compound; symmetry; method; remark; electron band mass [m_e]
AgGaP2S6; C2; optB88-vdW; -; 0.32
In4AlGaP2As4; Cm; r²SCAN+D3(BJ); -; 0.06
rhombohedral CaGeTe2; #166; DFT-PBEsol; -; 0.19
orthorhombic SnSiO4; #30; r²SCAN+D3(BJ)-ATM; -; 0.30
tetragonal MgZn4Se5 (magnesium zinc selenide); #119; DFT (LDA); -; 0.11
tetragonal BSi2P; #122; DFT-PBEsol; doubtful: the gap is so narrow that the bands may be inverted; 0.29
orthorhombic Al2B4N3P3; #21; mBJ; -; 0.30
trigonal Cd3MgSe3Te; #156; DFT-r2SCAN; -; 0.12
rhombohedral ScInN2 (scandium indium nitride); #160; rSCAN; -; 0.22
orthorhombic ZrBa6Se5O3; #42; DFT (LDA); -; 0.36
tetragonal Cs2RbKH4 (cesium rubidium potassium hydride); #123; DFT-HSE06; -; 0.53
trigonal Al4In2P3Sb3; #156; rMGGAC; -; 0.21
Al3ScO6; R-3; DFT (LDA); -; 0.47
Cs2ThAu2Te4; C2/m; DFT-PBEsol; doubtful; 0.45
orthorhombic CsK2LiCl4 (cesium potassium lithium chloride); #65; DFT-HSE06; -; 0.44
rhombohedral Be2Cd2HgSe5 (beryllium cadmium mercury selenide); #160; DFT-r2SCAN; -; 0.11